## Ga₂IBr₃ in Cm
PET-OMat-S+D3(BJ) (machine-learned potential) results
E_form: -0.91 eV atom⁻¹

## BiNbO4 in I41/a
LDA results
remark: doubtful: it includes the strain energy of another functional's geometry
E_form: -2.46 eV atom⁻¹

## GaIn₃TeS₃ in Pm, +1.5% (001) biaxial strain, out-of-plane dimension fixed
r²SCAN results
softest optical mode frequency at q = 0 (negative if unstable): 42.99 cm⁻¹
orientationally averaged electronic relative permittivity ε_r,∞: 8.903
directionally averaged long-wavelength refractive index: 2.984

## magnesium orthostannate in Imma
SevenNet-l3i5 (machine-learned potential) results
softest optical mode frequency at q = 0 (negative if unstable): 100.1 cm⁻¹